Within a mean-field microkinetic model on optB88-vdW//rev-vdW-DF2 (worse than guessing on published processes), thermal ALD of TiSi2 on Si-terminated C54 TiSi2(111) using Ti(CH3CH(CH3)O)4 followed by SiH3CH3 (doses: 10 Pa for 2 s then 100 Pa for 10 s, with 5 s purges) (remark: this model missed its lab check; the model has no sink for the precursor's carbon, so any that stays limits growth; saturation is unsure, as dense layers rebuild the surface; no growth of TiSi2, with solid C favoured; that may be false, as this functional puts deposition too far uphill; not yet steady) is found to have a net growth per cycle (GPC) of Si at 100 °C of 0.00 atoms/nm² and a net growth per cycle (GPC) of Ti at 100 °C of 0.00 atoms/nm².